Formula  Space group  Case  Theory  Remark  Result
Y₈GeAs₃Te₃  R-3m  neutral Y vacancy (6-fold site), cell size N_atoms = 30  HSE06  -  mean density of states in a window of roughly ±0.4 eV centred on EF 0.293 states/eV per atom
Ag₁₃In₃  Amm2  Sn replacing In (next to 11 Ag and 1 In), sublattice concentration 1/6  r²SCAN  -  mean density of states in a window of roughly ±0.4 eV centred on EF 0.256 states/eV per atom
Ca2Cu4GeAs3  P-4m2  -  BEEF-vdW  -  mean density of states in a window of roughly ±0.4 eV centred on EF 0.291 states/eV per atom
NiCu3Al2  P3m1  Pt substituting for Ni (next to 6 Cu and 6 Ni), 25% Pt  HISS  -  mean density of states in a window of roughly ±0.4 eV centred on EF 0.241 states/eV per atom; spin polarization near the Fermi level -1.25 %; net spin magnetic moment per cell 0.961 Bohr magnetons
W₂V₂S₅Te₃  Pm  neutral W vacancy (4-fold site), cell size N_atoms = 24  r²SCAN  -  mean density of states in a window of roughly ±0.4 eV centred on EF 0.502 states/eV per atom
W₂Mo₂GeSi₇  P4mm  neutral Ge vacancy, cell size N_atoms = 48  HSE06  -  mean density of states in a window of roughly ±0.4 eV centred on EF 0.201 states/eV per atom
TiNiSb  F-43m  Pb substituting for Sb, 1 in 8  LDA  -  mean density of states in a window of roughly ±0.4 eV centred on EF 1.272 states/eV per atom
CaPd₇  Fm-3m  -  BLYP  -  mean density of states in a window of roughly ±0.4 eV centred on EF 1.164 states/eV per atom
Ti₄MnFe₂Pd  P4/mmm  -  BEEF-vdW  -  mean density of states in a window of roughly ±0.4 eV centred on EF 0.632 states/eV per atom
Rh3Ge2  P-3m1  -  r2SCAN+SOC  doubtful  mean density of states in a window of roughly ±0.4 eV centred on EF 0.301 states/eV per atom
BaY₃Ru  P6₃/mmc  neutral Ba vacancy, cell size N_atoms = 30  rMS-RPBEl  -  mean density of states in a window of roughly ±0.4 eV centred on EF 0.984 states/eV per atom
ordered VSe₀.₂₅S₁.₇₅  P3m1  -  r2SCAN+D3(BJ)  -  mean density of states in a window of roughly ±0.4 eV centred on EF 0.576 states/eV per atom; spin polarization near the Fermi level 68.91 %; highest spin moment of any atom 1.218 Bohr magnetons
Ti2ZnAl2Ga  P2/m  -  PBEsol  -  mean density of states in a window of roughly ±0.4 eV centred on EF 0.480 states/eV per atom; enthalpy of mixing ΔH_mix from the Cmmm end members Ti₂ZnAl₃ and Ti₂ZnGa₃ -5.503 meV/atom
TiV₂NiSi₂  R-3m  neutral Ni vacancy, cell size N_atoms = 24  PBEsol  -  mean density of states in a window of roughly ±0.4 eV centred on EF 1.032 states/eV per atom
YPdAs  P4/nmm  neutral interstitial N atom, cell size N_atoms = 24  r²SCAN  -  mean density of states in a window of roughly ±0.4 eV centred on EF 0.304 states/eV per atom
Mg₃Y₃PtCuAl  P3  neutral Pt interstitial, cell size N_atoms = 27  OFR2  -  mean density of states in a window of roughly ±0.4 eV centred on EF 0.650 states/eV per atom
Mo₃ReS₄Se₄  Imm2  -  LDA  doubtful: the average over energy may be far from the value at the Fermi level itself, and can even change the other way  mean density of states in a window of roughly ±0.4 eV centred on EF 0.239 states/eV per atom
Zr₂Ni₂GeSb  I-42d  -  r²SCAN  -  mean density of states in a window of roughly ±0.4 eV centred on EF 0.386 states/eV per atom
Mg14NiSn  P-6m2  -  LDA  -  mean density of states in a window of roughly ±0.4 eV centred on EF 0.380 states/eV per atom
Ca₂AgCu₃Sn₄  P-4m2  -  rev-vdW-DF2  -  mean density of states in a window of roughly ±0.4 eV centred on EF 0.392 states/eV per atom
Au₅AgGa  P4/mmm  Li replacing Ga, sublattice concentration 1/4  PBEsol  -  mean density of states in a window of roughly ±0.4 eV centred on EF 0.305 states/eV per atom
HfTi₃V₂Si₄Ge₂  Pmm2  -  r²SCAN  -  mean density of states in a window of roughly ±0.4 eV centred on EF 0.609 states/eV per atom; Γ-point frequency of the computational cell's topmost phonon branch 389.5 1/cm
Y₅RuIn₄  P4/mmm  -  PBEsol  -  mean density of states in a window of roughly ±0.4 eV centred on EF 0.605 states/eV per atom
Sc₄Ru₃Ga  R-3m  -  LAK  -  mean density of states in a window of roughly ±0.4 eV centred on EF 0.455 states/eV per atom